Compound	System	Functional	Result
Si(100)-(2×1):H surface (initially one H per dimer atom) with HCl added at a coverage of 1.7 nm⁻²	recoil ejection of H from the surface, kick along the outward normal to the H atom, which has 1 H-Si bond to the surface and lies 0.56 Å below the highest atom, 1.18 nm² cell at 0 K, one trajectory after a recoil of 3.701 eV	r²SCAN molecular dynamics	force on H at 2.14 fs (positive back toward the surface) 2.93 eV/Å; force on H at 4.95 fs (positive back toward the surface) 2.41 eV/Å; force on H at 9.2 fs (positive back toward the surface) 0.79 eV/Å; force on H at 15.3 fs (positive back toward the surface) 0.32 eV/Å
aminated m-HfO₂(001) bearing 3.8 μ-NH₂ and 3.8 μ-OH per nm²	recoil ejection of H from the surface, kick along the outward normal to the H atom, which has 1 H-N bond to the surface and is outermost, 1.06 nm² cell at 0 K, one trajectory after a recoil of 5.673 eV	r²SCAN molecular dynamics	force on H at 1.75 fs (positive back toward the surface) 5.07 eV/Å; force on H at 4.16 fs (positive back toward the surface) 2.87 eV/Å; force on H at 7.81 fs (positive back toward the surface) 1.02 eV/Å; force on H at 13.73 fs (positive back toward the surface) 0.24 eV/Å; force on H at 20.73 fs (positive back toward the surface) 0.03 eV/Å; force on H at 28.01 fs (positive back toward the surface) 0.01 eV/Å
hydroxylated m-ZrO₂ (001) bearing 7.5 bridge-bonded OH groups per nm²	recoil ejection of H from the surface, kick along the outward normal to the H atom, which has 1 H-O bond to the surface and is outermost, 1.07 nm² cell at 0 K, one trajectory after a recoil of 6.695 eV	r²SCAN molecular dynamics	force on H at 1.56 fs (positive back toward the surface) 5.02 eV/Å; force on H at 3.48 fs (positive back toward the surface) 4.85 eV/Å; force on H at 6.55 fs (positive back toward the surface) 1.74 eV/Å; force on H at 11.37 fs (positive back toward the surface) 0.13 eV/Å; force on H at 16.3 fs (positive back toward the surface) 0.05 eV/Å